CrB (space group Pnma), double counting: fixed, bands: pbesol, kelvin: 600 / PBEsol+DMFT at 600 K with a fixed double counting / spectral weight on magnetic ions normalised to the total at the poorer edge of the DMFT energy gap, assigned 0 if there is no gap or a broad band sets it: 0.00 %